Simulation summary

Crystal; Case; Theory; Remark; Charge state stable for all Fermi levels in the Si band gap [e]
interstitial O near the interface of HfO2/SiO2 on Si(001); 2.0 Å into the amorphous SiO2 from interface 2, the first interface of SiO2 with HfO2, bonded to 2 Hf + 1 Si at charge -2; HISS; "one site in one model; shallow levels aren't counted; the defect moves or rebonds away from this site"; -2
extra potassium atom in an interstitial position near the (001) Si/SiO2 boundary (atomistic model 2); 0.4 Å into the amorphous SiO2 from interface 1, bonded to 6 O at charge +1; HSE06; "one site in one model; shallow levels aren't counted"; 1
a regular Si-Si bond with added S near the interface of Si4O5N2 on Si(001); 0.1 Å into the amorphous Si4O5N2 from interface 2; HISS; "one site in one model; shallow levels aren't counted; the passivant doesn't stay bonded at the defect; includes a wider rearrangement of the stack"; 0.00